DFT results

## C14 LuMg2 (P63/mmc)
r2SCAN results
closest Mg–Mg contact distance: 2.90 Å
closest Lu–Mg contact distance: 3.46 Å

## Hf$_2$TiZn$_6$ (P6/mmm)
r2SCAN results
Ti NQCC (absolute value): 31.3 MHz
position of the highest-frequency peak in the titanium NQR spectrum: 6.71 MHz
zinc electric field gradient (V$_{zz}$): 5.36 ×10²¹ V/m²
EFG asymmetry (Zn): 0.42
Zn NQCC (absolute value): 15.8 MHz
position of the highest-frequency peak in the zinc NQR spectrum: 4.59 MHz

## Hf$_2$Zn (I4/mmm)
r2SCAN results
volume-normalized absorption cross section of a small nanosphere in water (400–700 nm): 11 μm²/μm³
volume-normalized absorption cross section of a small nanosphere in water (700–1350 nm): 5.5 μm²/μm³

## Hf2BiP (P63/mmc)
r2SCAN results
reflectance at 450 nm: 43 %
reflectance at 550 nm: 45 %
reflectance at 633 nm: 46 %
reflectance at 650 nm: 47 %

## cubic BaRuGa3 (Pm-3m)
r2SCAN results
bulk modulus B: 82 GPa

## SrAgAl$_2$ (R3m)
r2SCAN results
Ag 4d orbital occupancy per atom: 9.7
occupied Ag 4d band center relative to the Fermi level: -5.83 eV
Al 3p orbital occupancy per atom: 2.7
occupied Al 3p band center relative to the Fermi level: -2.56 eV

## Ca$_2$Pd$_4$AuSn$_3$ (P$\bar{4}$m2)
r2SCAN results
closest Pd–Sn contact distance: 2.58 Å
closest Pd–Au contact distance: 2.76 Å
closest Ca–Pd contact distance: 3.18 Å

## MgCdTeSe (Cc)
r²SCAN+rVV10 results
magnesium electric field gradient (V$_{zz}$): -0.53 ×10²¹ V/m²
EFG asymmetry (Mg): 0.63
Mg NQCC (absolute value): 2.55 MHz
position of the highest-frequency peak in the magnesium NQR spectrum: 0.717 MHz
cadmium electric field gradient (V$_{zz}$): 0.56 ×10²¹ V/m²
EFG asymmetry (Cd): 0.78

## Sc$_6$Sb$_3$AsSe$_2$ (C2/m)
r2SCAN results
mean Bader effective charge Q$_B$ of Sc: 1.61 e
mean Bader effective charge Q$_B$ of Sb: -1.61 e
mean Bader effective charge Q$_B$ of As: -1.85 e
mean Bader effective charge Q$_B$ of Se: -1.48 e

## Y$_8$RuPd$_2$ (C2/m)
r2SCAN results
worst-axis ρ$_{0λ}$: 34.5 ×10⁻¹⁶ Ω m²
transport spin polarization: 0.0 %

## EuYCuSeS2 (Cmcm)
r2SCAN results
Se 4p orbital occupancy per atom: 4.7
occupied Se 4p band center relative to the valence band maximum: -4.25 eV
S 3p orbital occupancy per atom: 4.8
occupied S 3p band center relative to the valence band maximum: -4.12 eV

## YNi2AsN (Cmcm)
r2SCAN results
reflectance at 450 nm: 36 %
reflectance at 550 nm: 38 %
reflectance at 633 nm: 48 %
reflectance at 650 nm: 50 %

## La$_2$PdCuGe$_4$ (Amm2)
r2SCAN results
L* (CIELAB colour): 77
CIELAB a*: 0.00
color parameter b*: 6
chroma in the CIE L*a*b* colour space: 6

## ordered MgSe$_{0.75}$S$_{0.25}$ (R3m)
r²SCAN+rVV10 results
shear modulus G: 17.9 GPa
E-modulus: 48.3 GPa
ν: 0.35
theoretical density: 3.03 g cm⁻³
bulk modulus of elasticity: 53.0 GPa
Ranganathan–Ostoja-Starzewski anisotropy index: 1.3

## V2O3F (Cmcm)
r²SCAN+U results
bulk modulus B: 143 GPa

## Sr$_2$Pt$_3$Zn$_5$ (Ibam)
r2SCAN results
worst-axis ρ$_{0λ}$: 23.7 ×10⁻¹⁶ Ω m²

## Ba$_2$BeNpS$_5$ (Cmc2$_1$)
r²SCAN+rVV10 shifted to the HSE06 gap results
zero-frequency electronic refractive index: 2.28
ε$_∞$: 5.21
n at 589 nm: 2.40
Δn(λ → ∞): 0.119
double refraction for 589 nm light: 0.150
photon energy at which the direct absorption coefficient reaches 1 μm⁻¹: 2.66 eV

## C$_7$H$_9$LiO$_9$S (P$\bar{1}$)
r²SCAN+rVV10 results
shear modulus G: 9.9 GPa
E-modulus: 25.9 GPa
ν: 0.31
theoretical density: 1.86 g cm⁻³
bulk modulus of elasticity: 16.5 GPa
Ranganathan–Ostoja-Starzewski anisotropy index: 12

## Mg2HfZr3N6 (C2/m)
r2SCAN results
reflectance at 450 nm: 18 %
reflectance at 550 nm: 8 %
reflectance at 633 nm: 16 %
reflectance at 650 nm: 22 %

## La$_2$Pd$_3$Ga$_4$Sn (P$\bar{4}$m2)
r2SCAN results
volume-normalized absorption cross section of a small nanosphere in water (400–700 nm): 19 μm²/μm³
volume-normalized absorption cross section of a small nanosphere in water (700–1350 nm): 6.3 μm²/μm³

## Sr$_2$NiPd$_4$Ga$_3$ (P$\bar{4}$m2)
r2SCAN results
Ni 3d orbital occupancy per atom: 9.0
occupied Ni 3d band center relative to the Fermi level: -1.09 eV
Pd 4d orbital occupancy per atom: 9.4
occupied Pd 4d band center relative to the Fermi level: -3.43 eV
Ga 4s orbital occupancy per atom: 1.4
occupied Ga 4s band center relative to the Fermi level: -6.58 eV

## K$_2$Ba$_3$Cu$_2$Sb$_2$S$_{10}$ (C2/m)
r²SCAN+rVV10 results
closest S–S contact distance: 2.15 Å
closest Cu–S contact distance: 2.25 Å
closest Sb–S contact distance: 2.43 Å
closest Ba–S contact distance: 3.17 Å
closest K–S contact distance: 3.31 Å

## Li2SrBe4O6 (P4/ncc)
r2SCAN results
Sr NQCC (absolute value): 6.53 MHz
position of the highest-frequency peak in the strontium NQR spectrum: 1.09 MHz
beryllium electric field gradient (V$_{zz}$): 0.184 ×10²¹ V/m²
EFG asymmetry (Be): 0.55
Be NQCC (absolute value): 0.235 MHz
position of the highest-frequency peak in the beryllium NQR spectrum: 0.123 MHz

## PtSO4 (I222)
HSE06 results
calculated smallest direct gap: 3.76 eV
calculated E$_g$ (with SOC): 3.43 eV
calculated smallest direct gap including spin–orbit coupling (SOC): 3.56 eV

## Sr2PtSn6 (P-3m1)
r2SCAN results
interband contribution to ε$_2$ at 3 eV: 14
interband contribution to ε$_2$ at 5 eV: 5.5

## YScPd4Al2 (P-6m2)
r2SCAN results
closest Pd–Al contact distance: 2.58 Å
closest Sc–Pd contact distance: 2.86 Å
closest Y–Pd contact distance: 2.95 Å

## CaMgPt (Pnma)
r2SCAN results
worst-axis ρ$_{0λ}$: 21.0 ×10⁻¹⁶ Ω m²

## Li$_2$Mg$_2$MnFe(PO$_4$)$_4$ (P1)
r²SCAN+U results
O 2p orbital occupancy per atom: 5.1
occupied O 2p band center relative to the valence band maximum: -3.10 eV

## Ca$_2$CuAu (Amm2)
r2SCAN results
single-crystal elastic constant C11: 75.8 GPa
single-crystal elastic constant C12: 36.6 GPa
single-crystal elastic constant C13: 37.0 GPa
single-crystal elastic constant C22: 60.4 GPa
single-crystal elastic constant C23: 33.8 GPa
single-crystal elastic constant C33: 72.8 GPa

## lanthanum oxyorthosilicate (P2$_1$/c)
r2SCAN results
single-crystal elastic constant C46: 9.4 GPa

## YZr$_2$Zn$_9$ (R$\bar{3}$m)
r2SCAN results
logarithmic volume derivative of the magnetic moment: 0.32
bulk modulus of elasticity: 103 GPa

## Ag$_2$HgSiSe$_2$S$_2$ (C2)
r²SCAN + spin-orbit coupling results
valence-band spin splitting Δ$_v$: 44 meV
CB spin splitting: 0.00 meV
spin-splitting parameter α of the conduction band: 0.09 eV Å